First-principles data

At the optB88-vdW level, Ag4Br3Cl [Pm-3m, #221] shows an alloy formation enthalpy from the Fm-3m parent compounds AgCl and AgBr of 5.383 meV/atom.